DFT results

B4PAsSb2 [Pmm2, #25] by r2SCAN -> cell length a 3.499 Å, lattice constant b 3.502 Å, lattice constant c 9.958 Å